First-principles data

crystal  space group  case  theory  highest spin magnetic moment among all atomic sites [Bohr magnetons]
BaSr₃S₄  No. 65  V(S)⁰ center (next to 2 Ba and 4 Sr), supercell of 48 atoms  PBEsol0  0.000